First-principles data

CdSnPAs (I212121), -2% biaxial strain in the (100) plane by HSE06 => calculated E_g^dir 0.765 eV, strain-induced change in total energy 5.960 meV per atom, ⟨σ_∥⟩ (tension positive) -1.742 GPa
Al5InAs3Sb3 (P3m1), -1.5% isotropic strain within the (11-20) plane by sX-LDA => calculated E_g^dir 0.638 eV
Y2CN2O2 (P-3m1), -3% biaxial strain in the (0001) plane by PBEsol => calculated E_g^dir 4.125 eV
Ca6S5Se (C2/m), uniaxially strained by -2% along [100] by evGW0@r²SCAN => calculated E_g^dir 4.997 eV
PdCaF6 (Fm-3m), +3% isotropic strain within the (111) plane by HSE06 => calculated E_g^dir 4.293 eV
SnGeSi (C2/m), -2.4% biaxial strain in the (100) plane, other dimensions held by HSE06 => calculated E_g^dir 0.899 eV, strain-induced change in total energy 16.25 meV per atom, ⟨σ_∥⟩ (tension positive) -4.485 GPa
BaCa2Br6 (P-31m), +2.4% uniaxial strain along [0001] by HSE06 => calculated E_g^dir 5.955 eV, strain-induced change in total energy 0.858 meV per atom, uniaxial stress σ (positive in tension) 0.310 GPa
AgCNSe (Pnnm) by evGW0@r²SCAN => calculated E_g^dir 3.470 eV
SnO (Pmn21) by HSE06 => calculated E_g^dir 2.772 eV [measured: SnO (P4/nmm): smallest direct gap 2.27 eV]
NaK2H2F (Cm), +1.2% isotropic strain within the (001) plane by HSE06 => calculated E_g^dir 4.546 eV
BaSr2CaO4 (Cmmm), -1.6% biaxial strain in the (001) plane by HSE06 => calculated E_g^dir 4.260 eV
PtN2O2 (R-3m), +3% biaxial strain in the (0001) plane by HSE06+D3 => calculated E_g^dir 3.653 eV, strain-induced change in total energy 19.79 meV per atom, ⟨σ_∥⟩ (tension positive) 7.723 GPa
wurtzite BeO, under +3.6% shear between [11-20] and [0001] by HSE06 => calculated E_g^dir 9.439 eV [measured: unstrained BeO (P63mc): band gap 10.59 eV (ground-state structure, not zinc-blende; at Γ)]
TlHF2 (R-3m), +0.5% uniaxial strain along [0001] by HSE06 => calculated E_g^dir 5.631 eV
GaCuK2F6 (C2/m) by HSE06 => calculated E_g^dir 4.682 eV
Al2MgTe4 (R-3m) by r²SCAN+D3(BJ) => calculated E_g^dir 1.236 eV